Simulation summary

- spinel Si3N4: GGA-PBEsol static dielectric constant ε0 13; vs experimental value: Si3N4 (phase not stated): static permittivity 7 (microwave)
- Se8 Si1 V4 (F-43m, no. 216): r²SCAN electronic density of states near the Fermi level (within about 0.4 eV) 0.365 states/eV per atom, spin polarization around the Fermi energy -41.30 %, maximum local spin moment 1.063 μB
- As1 Au1 Ba2 (R-3m, no. 166): r²SCAN volume 38 A^3/atom
- inverse perovskite Sr3SnO: optB88-vdW (remark: doubtful: the differences between the cells may be largely numerical noise or rounding; without LO-TO splitting) ω_max(Γ) 200 cm⁻¹
- Sr2LaRuO6 (R-3): GGA-PBEsol (remark: not the ground state) volume 15 A^3/atom
- Cu1 N4 Zr3 (I4/mmm, no. 139): HSE06 ΔEf -1.3 eV atom⁻¹
- MgMoN2 (P63/mmc), +1.5% biaxial strain in the (10-10) plane: r2SCAN+D3(BJ) strain energy 7.887 meV per atom, mean in-plane normal stress in the tension-positive convention 8.605 GPa
- Al2 Ga1 In2 N5 (I-4m2, no. 119): GGA-PBEsol (remark: without LO-TO splitting) ω_max(Γ) 712 cm⁻¹
- Al1 B1 N2 (P-4m2, no. 115): r2SCAN-L volume 8 A^3/atom
- NaCP (Cc): PBEsol+D3(BJ) me* 0.41 m_0
- Al2 As2 Ga1 P1 (I-4m2, no. 119): PBEsol+SOC calculated band-gap energy 1.2 eV
- Ba4 O12 Pb1 Zr3 (Im-3m, no. 229): HSE06 calculated band-gap energy 4.0 eV
- TaAl3 (Pm-3m): r2SCAN+SOC electronic density of states near the Fermi level (within about 0.2 eV) 0.505 states/eV per atom, ⟨vF⟩ 5.754 10⁵ m/s
- As3 Bi1 In4 (P-43m, no. 215): GGA-PBEsol volume 30 A^3/atom
- TiRu2AgAl2 (Cmmm): PET-OMat-S (machine-learned potential) lowest zone-center optical phonon frequency (negative if imaginary) 116.7 cm⁻¹
- Cd1 Se2 Te2 Zn3 (Cm, no. 8): Stillinger-Weber (force field) lowest zone-center optical phonon frequency (negative if imaginary) 71.05 cm⁻¹